DFT results

[r2SCAN meta-GGA] monoclinic RbSbO2 (C2/c, no. 15): bulk modulus = 27 GPa
[r2SCAN meta-GGA] Mn2RuSi (F-43m): volume = 12.7 Å³ per atom
[HSE06 hybrid DFT] orthorhombic As2S5 (Fdd2, no. 43): computed least direct gap = 3.10 eV
[r2SCAN meta-GGA] hexagonal Ca2Co2Cl (P6_3/mmc, no. 194): shear modulus = 24 GPa, Young's modulus = 63 GPa
[evGW0] Sc2TiO5 (Cmc21): computed band gap = 6.02 eV
[the RPA on the volume (on PBEsol's orbitals)] Na2MgCl4 (Pbam): volume by the RPA = 21.89 Å³ per atom
[r2SCAN meta-GGA] orthorhombic BaAl4S7 (Pmn2_1, no. 31): magnetic moment = 0.00 μB per atom
[r2SCAN+DMFT at 600 K] rhombohedral MnGe2Se4 (R-3m, no. 166): magnetic ions' share of the states at the poorer edge of the gap by DMFT, taken as 0 if there is no gap or a wide band sets it = 0.00 %